- TaNbCo4 (F-43m), +1% uniaxial strain along [001]: GGA-PBEsol ρ 11.45 g/cm³, mean nearest-neighbour (NN) spacing 2.479 Å, min. Nb–1NN distance 2.753 Å, maximum distance from Nb to its first-shell neighbors 2.884 Å, mean transverse normal strain -0.310 %
- BaLaAg10 (Pmmm): GGA-PBEsol a 4.683 Å, cell length b 6.949 Å, lattice constant c 8.013 Å, ρ 8.629 g/cm³, mean nearest-neighbour (NN) spacing 2.842 Å
- RuCo3GeSi3 (R3), (0001) in-plane biaxial strain of +1.5%: DFT-LDA density of electronic states g(E) within roughly 0.2 eV on either side of the Fermi level 0.762 states/eV per atom, spin polarisation of the electronic states near the Fermi level -18.57 %, largest atomic spin magnetic moment 0.156 Bohr magnetons
- Cd4S2SeTe (Pmm2): rev-vdW-DF2 a 3.876 Å, cell length b 3.946 Å, lattice constant c 12.93 Å, ρ 6.047 g/cm³, mean nearest-neighbour (NN) spacing 2.710 Å, min. Se–1NN distance 2.778 Å